First-principles data

r2SCAN predicts that the (101) surface of δ′-Ti2N [I41/amd] (ending in Ti over TiN) has a shift of the outer Ti atoms toward the vacuum, relative to the slab midplane of -0.12 Å.